DFT results

We ran r²SCAN on the BaCa2In6O12 (0001) surface [P-6] and found that its specific surface energy is 1.8 J m-2. When Ba2InO3F [P4/nmm] is calculated with r²SCAN, the degree of elongation of the equilibrium particle shape is 1, the flatness of the minimum-surface-energy crystal shape is 2.02, the area fraction of the dominant facet family in the Wulff shape is 47 %, the average surface energy γ_avg of the Wulff particle is 0.58 J m-2, the formation energy at a particle size of 5 nm is -2.722 eV/atom and the Wulff shape sphericity Ψ is 0.83. When the (0001) facet of ikunolite (Bi4S3) [R-3m] is calculated with r2SCAN+rVV10, the specific surface energy is 0.2 J m-2. When the (010) surface of Tb(CN2)F [Cmcm] is calculated with r²SCAN, the specific surface energy is 0.6 J m-2. We ran r2SCAN+U on MgVO3 [P-1] and found that its maximum local magnetic moment is 0.75 μ_B, its spontaneous magnetization is 0.00 T and its lowest energy among non-FM spin configurations, referenced to FM is -9 meV per magnetic atom. When the CoCu (0001) surface [R-3m] is calculated with r²SCAN, the electron work function is 4.9 eV. When the (10-10) surface of BaPt5 [P6/mmm] is calculated with r²SCAN, the electron work function is 3.0 eV. When Zr2Ta4Al7 [R-3m] is calculated with r²SCAN (remark: the magnetic order is undecided), the net magnetization is 0.0 μB/atom.